Compound	Symmetry	System	Theory	Surface formation energy [J m⁻²]
alpha′-Ag3In	Pm-3m	(211) surface	DFT (r2SCAN)	0.8
Ga7AsSe20(20-1) surface	#8	-	r2SCAN+rVV10	0.2
Ba2Sn3S8(10-2) surface	#7	-	DFT (r2SCAN)	0.2
KMoN2(101) surface	#122	-	DFT (r2SCAN)	0.5
CrGe2(0001) surface	#180	NSP calculation	DFT (PBEsol)	1.4
TbMn2Si2(103) surface	#139	-	DFT (r2SCAN)	1.5
FePd5	Cmmm	(100) surface	DFT (r2SCAN)	1.8
ordered Ag2Ge0.875Si0.125O3(1-11) surface	#1	-	DFT (r2SCAN)	0.7
InI2Br(100) surface	#1	-	r2SCAN+rVV10	0.2
Mo9NiSi6(101) surface	#121	NSP calculation	DFT (r2SCAN)	2.3
WMo3	Fm-3m	(110) surface	DFT (r2SCAN)	3.1
Mn8CoNi9Al18(11-1) surface	#12	-	DFT (r2SCAN)	1.6
Cs3BiSe3(111) surface	#198	-	DFT (r2SCAN)	0.2
HgCd2Te3(10-12) surface	#156	-	r2SCAN+rVV10	0.4
NbPt8(301) surface	#139	-	DFT (r2SCAN)	1.9
LiSb3O8	P21/c	(111) surface	DFT (r2SCAN)	1.4